Calculated properties

When layered hexagonal (held flat) GaN with La on 16.7% of the cation sites (clamped to the wurtzite phase's (0001) plane at -1% biaxial strain, one quasi-random Ga40La8N48 cell) is calculated with r²SCAN+rVV10, the volume per cation site is 26.54 Å³, the c/a ratio is 1.737 and the mean in-plane stress (positive if tensile) is -6.2 GPa.

We ran HSE06 on r²SCAN geometries on an O atom (bonded to 2 In and 1 Ga; 3.62 Å from the defect) at interstitial H (charge -1; as a hydroxyl; nearest metals Zn at 2.3 Å, Zn at 2.4 Å, Ga at 2.5 Å, Ga at 2.6 Å and In at 2.6 Å) in a-InGaZnO (In:Ga:Zn = 3:1:1) (remark: such values missed their lab check; a learned potential made the glass; it may ionize in a larger cell; metals trap two of the electrons, and in HSE06 such forms are almost never as stable as charge +1) and found that its quadrupole coupling C_Q of ¹⁷O is 4.19 MHz.

When phosphorus substituting for oxygen in Cu2O (copper oxide) in Pn-3m, No. 224 is calculated with DFT-HSE06 (remark: a further charge may be stable; not checked against measurements), the highest stable charge is 0.00 e and the lowest stable charge is -1 e.

We ran r²SCAN+rVV10 on the (001) surface of tetragonal (P42/nmc) Hf0.5Zr0.5O2 (indexed on the primitive cell, with water at a chemical potential of -1.5 eV from a free molecule's energy at 0 K, lowest termination found) (remark: not checked against measurements) and found that its surface energy is 1.70 J/m² and its water coverage is 0 H2O per nm².

When interstitial boron in monoclinic HfO2 in P2_1/c, No. 14 (total spin moment of 1 μB in the 0 charge state and 0 μB in the -1 charge state) is calculated with HISS (remark: one charge is never the lowest (negative U); one vibration describes it poorly; such values missed their lab check), the Huang Rhys factor (charge 0, from the geometry of charge -1) is 29, the effective phonon energy (charge 0, along the 0/-1 configuration coordinate) is 55 meV, the Huang Rhys factor (charge -1, from the geometry of charge 0) is 36 and the effective phonon energy (charge -1, along the 0/-1 configuration coordinate) is 31 meV.

When a neutral Zn atom interacting with a neutral Pt atom in vacuum (zero of energy at infinitely separated atoms, lowest electronic state obtained) is calculated with scalar-relativistic ωB97M-V (remark: not checked against measurements; lacks spin-orbit coupling, which matters here), the interaction energy (1 Å apart) is 175.6 eV, the interaction energy (1.1 Å apart) is 110.5 eV, the interaction energy (1.2 Å apart) is 70.05 eV, the interaction energy (1.3 Å apart) is 44.27 eV, the interaction energy (1.4 Å apart) is 27.50 eV and the interaction energy (1.5 Å apart) is 16.61 eV.

When AlBrI(a) → AlI(a) + Br(a) on the Al-terminated (110) face of Al3Ta is calculated with r²SCAN+rVV10//rev-vdW-DF2 (remark: the same calculation in rev-vdW-DF2 missed its lab check; the top lies below the separated reactants or products), the activation barrier from the adsorbed reactant is 0.53 eV.

When rs-AlN with 16.7 cation% Mg and 16.7 cation% Zr (stress-free, Al32Mg8Zr8N48 SQS supercell, one configuration) is calculated with DFT-PBEsol (remark: not checked against measurements), the lattice constant a is 4.211 Å.